Computed values

Calculations on the (101) surface of FMnRaSb (P4/nmm) (8.2 Å slab) with GGA-PBEsol (remark: not the ground state) yield an E_surf of 0.61 J/m².

Calculations on the (001) surface of CoGa2Zr (Cmcm) (9.5 Å slab) with r²SCAN yield an E_surf of 1.97 J/m².

Calculations on the (100) surface of Be4CdTe5 (I-4m2) (8.1 Å slab) with PET-OMAD-S+D3(BJ) (machine-learned potential) yield an E_surf of 0.70 J/m².

Calculations on the (11-20) surface of Al2La3Mg (P-3m1) (8.0 Å slab) with HSE (remark: doubtful: it includes the strain energy of another functional's geometry) yield an E_surf of 0.96 J/m².

With r²SCAN, we obtain for the (110) surface of W8Cr (I4/mmm) (13.2 Å film) an E_surf of 3.47 J/m².

With HSE, we obtain for the (001) surface of RaAg2SiSe4 (I222) (4.2 Å film) an E_surf of 0.30 J/m².

Calculations on the (111) surface of AuCu3-type Tl3Y (5.4 Å slab) with r²SCAN yield an E_surf of 0.65 J/m².

Calculations on the (110) surface of CaSr5Zn4 (P4/mmm) (10.9 Å slab) with rev-vdW-DF2 (remark: doubtful: it includes the strain energy of another functional's geometry) yield an E_surf of 0.59 J/m².

With PET-OMAD-S (machine-learned potential), we obtain for the (010) surface of BRu (Immm) (9.8 Å slab) an E_surf of 3.40 J/m².

Calculations on the (010) surface of Mo3NbTi2 (Amm2) (8.7 Å slab) with HISS (remark: doubtful: it includes the strain energy of another functional's geometry) yield an E_surf of 2.76 J/m².

With PET-OMAD-S (machine-learned potential), we obtain for the (100) surface of AsBBaIr2 (I4mm) (6.0 Å slab) an E_surf of 1.40 J/m².

Calculations on the (110) surface of V8Mo4Cr (C2/m) (7.6 Å film) with optPBE-vdW (remark: doubtful: it includes the strain energy of another functional's geometry) yield an E_surf of 3.01 J/m².

With N12, we obtain for the (101) surface of scheelite-type YVO4 (I41/a) (13.7 Å film) (remark: doubtful: it includes the strain energy of another functional's geometry) an E_surf of 0.88 J/m².

Calculations on the (100) surface of NiPRh (P4/nmm) (5.2 Å slab) with HISS (remark: doubtful: it includes the strain energy of another functional's geometry) yield an E_surf of 2.04 J/m².

Calculations on the (010) surface of AgSSrTe2Y (Cmcm) (14.3 Å slab) with HSE yield an E_surf of 0.52 J/m².

Calculations on the (010) surface of AlAs3In4Sb2 (Cm) (6.5 Å slab) with r²SCAN yield an E_surf of 0.56 J/m².